First-principles data

formula	case	functional	Wiberg bond order from Ga to the ligand's carbonyl O	Ga–OH Wiberg bond index	min. Ga–O(aqua) Wiberg bond order (WBO)	highest WBI among the Ga–H2O bonds
dication [Ga(C4H5NO2)(OH)(H2O)4]²⁺ in water	octahedral, singlet, ligand bound by 1 carbonyl O, protonated at amide N; ligand, in any protonation state: succinimidate	ωB97M-V/SMD//B3LYP-D4 with no outer waters	0.39	0.64	0.36	0.37